Calculated properties

CdZn5O6 in P3m1, Ag substituting for Zn (site 2 of 5), 1 in 20
functional: GGA-PBEsol
lattice constant a: 3.280 Å
lattice constant c: 16.15 Å
mean distance from the doped site to its 4 nearest neighbours: 2.203 Å
change in volume per atom: 1.027 %